{"formula": "regular Si atom (as a self-trapping site) near the interface of SiO2 on the polar faces of 4H-SiC (model 3)", "case": "2.6 Å into the amorphous SiO2 from interface 1, the Si face, (0001), of 4H-SiC against SiO2, at a site bonded to 4 O, Fermi level at the VBM of 4H-SiC", "xc": "DFT (r2SCAN)", "remark": "one site in one model; not checked against measurements", "formation energy from the neutral site as built, charge 0 [eV]": 0.00}